Simulation summary

1. Hf4C3N in Pm-3m, (100) surface: r²SCAN (remark: on the HfC side of (100), N next to Hf, H to C) energy of NH3's fragments side by side in r2SCAN -0.62 eV
2. tetragonal Ba5Ge3O in P4/ncc, (100) surface plane: r²SCAN (remark: on (100), N next to Ba, H to Ge) energy of NH3's fragments side by side in r2SCAN -1.27 eV
3. ScTiC2 in R-3m, (10-14) surface: r²SCAN (remark: on (10−14), N next to Sc, H to C) energy of NH3's fragments side by side in r2SCAN -1.18 eV
4. monoclinic La18OTe35 in Pm, (001) surface plane: r²SCAN (remark: on the OTe8 side of (001), N next to La, H to O) energy of NH3's fragments side by side in r2SCAN -0.58 eV
5. Co2FeAl in Fm-3m, (110) surface: r²SCAN (remark: on (110), next to Co and Fe) energy of NH3's fragments side by side in r2SCAN -1.24 eV
6. orthorhombic Sc4As3Se in Cmmm, (010) surface plane: r²SCAN (remark: on the ScAs side of (010), N next to Sc, H to As) energy of NH3's fragments side by side in r2SCAN 0.64 eV
7. tetragonal PbCa4Sr2SiO2 in I4/mmm, (100) surface plane: r²SCAN (remark: on (100), N next to Ca and Sr, H to O) energy of NH3's fragments side by side in r2SCAN -0.67 eV
8. trigonal Ti2HfC3 in P-3m1, (10-12) surface plane: r²SCAN (remark: on (10−12), N next to Hf, H to C) energy of NH3's fragments side by side in r2SCAN -0.59 eV
9. LuBi in P63/mmc, (10-10) surface: r²SCAN (remark: on (10−10), N next to Lu, H to Bi) energy of NH3's fragments side by side in r2SCAN -1.40 eV
10. cubic TaHf3C4 in Pm-3m, (100) surface plane: r²SCAN (remark: on the HfC side of (100), N next to Hf, H to C) energy of NH3's fragments side by side in r2SCAN -0.45 eV
11. tetragonal SrLi4O in P4/nmm, (110) surface plane: r²SCAN (remark: on (110), N next to Sr, H to O) energy of NH3's fragments side by side in r2SCAN -0.11 eV
12. orthorhombic Tl3K5O in Immm, (100) surface plane: r²SCAN (remark: on (100), N next to K, H to O) energy of NH3's fragments side by side in r2SCAN -1.02 eV
13. hexagonal Sc2CSe in P63/mmc, (10-12) surface plane: r²SCAN (remark: on (10−12), N next to Sc, H to C) energy of NH3's fragments side by side in r2SCAN -2.68 eV
14. orthorhombic Zn8Ag3Ca3 in Immm, (123) surface plane: r²SCAN (remark: on (123), N next to Ca and Zn, H to Ag, Ca and Zn) energy of NH3's fragments side by side in r2SCAN -0.99 eV
15. monoclinic TaNd3N4 in C2/c, (20-1) surface plane: r²SCAN (remark: on (20−1), N next to Nd, H to N) energy of NH3's fragments side by side in r2SCAN -1.25 eV
16. rocksalt BaO in Fm-3m, (100) surface plane: r²SCAN (remark: on (100), N next to Ba, H to O) energy of NH3's fragments side by side in r2SCAN -0.48 eV
17. cubic ordered Hf0.25Zr0.75C in Pm-3m, (100) surface plane: r²SCAN (remark: on the HfZrC2 side of (100), N next to Hf, H to C) energy of NH3's fragments side by side in r2SCAN -0.52 eV
18. monoclinic ordered Ba1.5Sr0.5Si in P21/m, (100) surface plane: r²SCAN (remark: on (100), N next to Ba and Sr, H to Ba and Si) energy of NH3's fragments side by side in r2SCAN -1.34 eV
19. cubic Hf3ScC4 in Pm-3m, (100) surface plane: r²SCAN (remark: on the ScHfC2 side of (100), N next to Hf, H to C) energy of NH3's fragments side by side in r2SCAN -0.81 eV
20. orthorhombic Al12Ba3Se20 in Pmn21, (010) surface plane: r²SCAN (remark: on (010), nearest to Al) energy of NH3's fragments side by side in r2SCAN -2.17 eV
21. DyCo2In in Pmma, (001) surface: r²SCAN (remark: on (001), nearest to In) energy of NH3's fragments side by side in r2SCAN -0.85 eV
22. rock-salt LaO in Fm-3m, (100) surface: r²SCAN (remark: on (100), N next to La, H to O) energy of NH3's fragments side by side in r2SCAN 0.11 eV
23. orthorhombic Th4Ge3Bi in Cmcm, (010) surface plane: r²SCAN (remark: on (010), next to Th) energy of NH3's fragments side by side in r2SCAN 0.09 eV
24. monoclinic HfNb4C3NH in Cm, (103) surface plane: r²SCAN (remark: on the second side of (103), N next to Hf, H to C) energy of NH3's fragments side by side in r2SCAN -0.83 eV